* wurtzite AlN (P63mc), Si on Al's site next to a vacancy of Al, charge 0, spin 1, about C1 symmetry, nucleus: Al with 4 N at 1.87 to 1.90 Å, 1.87 Å from the atom with the most spin: HSE quadrupole coupling eQVzz/h of ²⁷Al 3.06 MHz, field-gradient asymmetry η 0.65, net spin on the atom (in its Voronoi cell) 0.000 electrons, net s spin on the atom (in its PAW sphere) -0.003 electrons, net p spin on the atom (in its PAW sphere) -0.005 electrons, net d spin on the atom (in its PAW sphere) 0.004 electrons
* alpha-alumina (R-3c), C(O)–Mg(Al) complex, charge -1, spin 1, about C1 symmetry, nucleus: Al with 5 O at 1.85 to 2.00 Å and 1 C at 1.93 Å, 1.93 Å from the atom with the most spin: r2SCAN on HSE06 geometries quadrupole coupling eQVzz/h of ²⁷Al -10.1 MHz, net spin on the atom (in its Voronoi cell) 0.045 electrons